Calculated properties

crystal  symmetry  functional  bulk modulus [GPa]
CuSbSn  F-43m  PET-OMAD-S (machine-learned potential)  72
V6Mo3Mn2Cr  Cmmm  r2SCAN  240
Al-Ni-Cu compound AlNi2Cu3  P6/mmm  PET-OMat-S (machine-learned potential)  144
Ag2Ba2S2Se3TeY2  Cm  r2SCAN  49
Ca-Zn compound CaZn4  I4/mmm  PBEsol  63
Ca2ScS3 (calcium scandium sulfide)  P-3m1  PET-OMat-S (machine-learned potential)  69
BeCd4SeTe4  Imm2  PET-OMat-S (machine-learned potential)  40
In3BiO7 (indium bismuth oxide)  Cmcm  SevenNet-0 (machine-learned potential)  152